DFT results

According to PBEsol on r2SCAN geometries, interstitial Ir diffusion in Zr [P6_3/mmc] (remark: the same calculation in r2SCAN missed its lab check; a lower path may be missing) has an energy of the highest saddle above the substitutional guest of 1.21 eV.